Simulation summary

hexagonal Rb3SeS2 (P-62m, No. 189)
functional: r²SCAN+rVV10
net spin moment: 0.00 Bohr magnetons per atom

K4Al3Si3O12 (P-43n), (110) surface
functional: r2SCAN meta-GGA
vacuum work function: 2.08 eV

Y2NiRuHg2Zn6 (R3m)
functional: r2SCAN meta-GGA
density ρ: 9.42 g/cm^3
cohesive energy per atom: 2.72 eV/atom
density of states at the Fermi energy: 0.05 per eV per atom

orthorhombic Mn3B (Cmcm, No. 63)
functional: r2SCAN meta-GGA
stabilisation energy of non-collinear magnetic order with respect to the lowest-energy collinear order: 0.0 meV per magnetic atom
energy gain of noncollinear order at fixed geometry: 0.0 meV per magnetic atom
energy gain of noncoplanar order over the lowest coplanar or collinear state: 0.0 meV per magnetic atom
stabilization energy of the most stable spin configuration found, collinear or not, relative to the trial's own configuration: 0.0 meV per magnetic atom
resultant moment per magnetic site with spin orientations relaxed: 0.00 μB
net magnetization after relaxing the spin orientations: 0.00 T